[DFT (PBEsol)] CsUZrTe5 [Pmma], sheared by +1.5% between the [001] and [010] axes: mean nearest-neighbour (NN) spacing = 3.075 angstrom, smallest first-neighbour distance of zirconium = 2.890 angstrom, distance from zirconium to the furthest atom in its first coordination sphere = 3.099 angstrom